With HSE06 hybrid DFT, we obtain for a Rh interstitial in monoclinic hafnium dioxide (P2<sub>1</sub>/c) (charge +2, spin 1/2, about Ci symmetry, nucleus: O with 4 Hf at 2.18 to 2.28 Å, 2.61 Å from the atom with the most spin, mean of 2 alike) (remark: the sign means little, as η is near 1) a quadrupole coupling eQVzz/h of ¹⁷O of -1.71 MHz and a field-gradient asymmetry η of 0.90.